r2SCAN meta-GGA gives Bi1 Cl1 Se1 (Pnma) a hole conductivity effective mass (directional harmonic mean) of 1.521 m_0.
HSE06 hybrid DFT predicts that As1 Cu1 O4 Tl2 (P2<sub>1</sub>) has a calculated largest energy gap near the Fermi level of 2.832 eV and a calculated energy gap between occupied and unoccupied states of 2.832 eV.
HSE06 hybrid DFT gives a (110)-oriented Ga2 Pd1 Ru1 surface (P4/mmm) (d<sub>slab</sub> = 4.3 Å) (remark: doubtful) a density of electronic states g(E) within roughly 0.2 eV on either side of the Fermi level of 0.570 states/eV per atom.
HSEsol gives MgZn7S8 (P3m1) a calculated largest energy gap near the Fermi level of 3.393 eV and a calculated energy gap between occupied and unoccupied states of 3.393 eV.
HSE06 hybrid DFT predicts that Mg5 S3 Te2 (Immm) has a hole conductivity effective mass (directional harmonic mean) of 0.372 m_0.
DFT-LDA gives neutral titanium on the molybdenum site in C4 Mo3 Nb1 Ti4 (R3m) (supercell size: 24 atoms, reference: pure elements) (remark: doubtful: it includes the strain energy of another functional's geometry) an energy of formation of -0.97 eV.
DFT-LDA gives Al1 In1 O3 (Cmc2<sub>1</sub>) (remark: doubtful: it includes the strain energy of another functional's geometry) a formation energy from the elements of -2.52 eV per atom.
DFT (PBEsol) predicts that Pd3Bi2S2 (I213) has a density of electronic states g(E) within roughly 0.4 eV on either side of the Fermi level of 0.283 states/eV per atom.
SevenNet-0 (machine-learned potential) gives As3 Cd2 P1 Pb2 (C2) an arithmetic mean of the Voigt and Reuss shear moduli of 10.81 GPa, a Young's modulus (Voigt–Reuss–Hill average) of 29.95 GPa, a max. Γ phonon freq. (computed cell) of 259.9 cm-1, a Poisson's ratio (Voigt–Reuss–Hill average) of 0.386, a v<sub>L</sub> (polycrystal) of 3.090 km s⁻¹ and a polycrystalline shear wave velocity of 1.332 km s⁻¹.
HSE06 hybrid DFT gives a (010)-oriented Ag1 F8 Ga1 Ni2 surface (Cmmm) (d<sub>slab</sub> = 10.1 Å) a conduction band minimum below the vacuum level of 3.96 eV.
HSE06 hybrid DFT gives Hf12Zn11CoN4 (R3m) (remark: doubtful: the average over energy may be far from the value at the Fermi level itself, and can even change the other way) a density of electronic states g(E) within roughly 0.4 eV on either side of the Fermi level of 0.444 states/eV per atom.
v2-sregTM gives a (010)-oriented Ba1 Mg5 Pt2 surface (Immm) (d<sub>slab</sub> = 8.2 Å) a work function φ of 3.30 eV.